MnP-type NiSi (Pnma, orthorhombic), (100) surface, film thickness 7.7 Å by PBE => WF 4.8 eV [measured: NiSi (Pnma): work function 4.84 eV (approximate value)]